DFT results

Calculations on orthorhombic GeHfO8Sn2 (space group Imm2, No. 44) with DFT-r2SCAN (remark: without LO-TO splitting) yield a highest phonon wavenumber at q = 0 (without LO–TO splitting) of 806 1/cm.
With DFT-r2SCAN, we obtain for rhombohedral Ge5Ir6Pb (space group R32, No. 155) a computed Eg of 0.0 eV.
Calculations on CuPt-ordered In2AsSb (space group R3m) with DFT-PBEsol (remark: without LO-TO splitting) yield a highest phonon wavenumber at q = 0 (without LO–TO splitting) of 203 1/cm.
With HSE12, we obtain for orthorhombic Pd5PtTa4 (space group Cmmm, No. 65) a computed Eg of 0.0 eV.